Computed values

| compound | case | functional | remark | lower limit of the log10 uptake rate ratio (bare Si/SiO₂) at 400 °C | lower limit of the log10 uptake rate ratio (bare Si/SiO₂) at 500 °C | lower limit of the log10 uptake rate ratio (bare Si/SiO₂) at 600 °C | upper limit on the base-10 logarithm of the ratio of precursor uptake rates on bare silicon versus SiO₂ at 400 °C | upper limit on the base-10 logarithm of the ratio of precursor uptake rates on bare silicon versus SiO₂ at 500 °C | upper limit on the base-10 logarithm of the ratio of precursor uptake rates on bare silicon versus SiO₂ at 600 °C |
|---|---|---|---|---|---|---|---|---|---|
| clean Si(100)-p(2×2) with buckled dimers vs. amorphous SiO₂ with 4.1 OH/nm² | initial uptake of (tert-butyl)phosphine with no inhibitor, P_prec = 10 Pa | transition-state theory on HSE06-D3(BJ)//r2SCAN+rVV10 (no better than guessing on published processes) | r2SCAN+rVV10 missed its lab check on sticking probabilities; first steps on ideal surfaces, not a film's selectivity; one patch of a glass that a learned potential made; the limits are for a further step that takes 1 s or no time; the slab has a lower form; this approach missed its lab check on selectivity; uptake on SiO2 may be too low; uptake on bare Si may be too low | 17.7 | 14.1 | 11.5 | 20.1 | 18.4 | 16.9 |